{"formula": "tetragonal Ta₂Nb₂GeSi", "sg": "P4mm, No. 99", "xc": "vdW-DF3-opt1", "density of states within about 0.2 eV of the Fermi energy [states/eV per atom]": 0.509}
{"formula": "monoclinic SrIn₄Bi₂", "sg": "C2/m, No. 12", "xc": "DFT-PBEsol", "density of states within about 0.2 eV of the Fermi energy [states/eV per atom]": 0.513}
{"formula": "NbSi2", "sg": "Cmcm", "case": "+1.2% biaxial strain in the (001) plane", "xc": "rSCAN", "density of states within about 0.2 eV of the Fermi energy [states/eV per atom]": 0.384}
{"formula": "monoclinic PtPdCd", "sg": "C2/m, No. 12", "case": "same cell size and shape as PtPdIn", "xc": "optB86b-vdW", "density of states within about 0.2 eV of the Fermi energy [states/eV per atom]": 0.585}
{"formula": "tetragonal Au₂AgAl", "sg": "P4/mmm, No. 123", "case": "same cell size and shape as Au₂AgZn", "xc": "DFT-r2SCAN", "density of states within about 0.2 eV of the Fermi energy [states/eV per atom]": 0.238, "avg. Fermi velocity vF [10⁵ m/s]": 10.91, "free-carrier plasma energy averaged over all directions [eV]": 7.933, "basal-plane Drude plasma energy ħω_p [eV]": 8.050, "bare c-axis plasma frequency ωp,c [eV]": 7.692, "directionally averaged resistivity–mean free path product [10⁻¹⁶ Ω m²]": 10.19}
{"formula": "monoclinic PbSi₃C₃Sn", "sg": "Pm, No. 6", "case": "under biaxial strain of +1% in the (001) plane", "xc": "r2SCAN+rVV10", "density of states within about 0.2 eV of the Fermi energy [states/eV per atom]": 0.284, "total energy per atom referenced to zero strain [meV atom⁻¹]": 2.178, "average in-plane stress (tensile positive) [GPa]": 2.261}
{"formula": "InGa2AsSb2", "sg": "P3m1", "case": "-3% biaxial strain in the (10-10) plane", "xc": "rSCAN", "density of states within about 0.2 eV of the Fermi energy [states/eV per atom]": 0.042}
{"formula": "monoclinic TaSb₄", "sg": "C2/c, No. 15", "case": "same cell size and shape as VSb₄", "xc": "DFT-PBEsol", "density of states within about 0.2 eV of the Fermi energy [states/eV per atom]": 0.446}
{"formula": "rhombohedral Ag₅Sn", "sg": "R32, No. 155", "case": "under biaxial strain of +2.4% in the (10-10) plane", "xc": "MVS", "density of states within about 0.2 eV of the Fermi energy [states/eV per atom]": 0.261}
{"formula": "tetragonal LaIrSb", "sg": "I4₁md, No. 109", "xc": "DFT (LDA)", "density of states within about 0.2 eV of the Fermi energy [states/eV per atom]": 0.508}
{"formula": "Ta2VC3", "sg": "P-3m1", "xc": "revTPSS", "density of states within about 0.2 eV of the Fermi energy [states/eV per atom]": 0.392}
{"formula": "trigonal TiNbNi₂Zn₂", "sg": "P-3m1, No. 164", "case": "under 5 GPa pressure", "xc": "DFT (LDA)", "density of states within about 0.2 eV of the Fermi energy [states/eV per atom]": 0.422}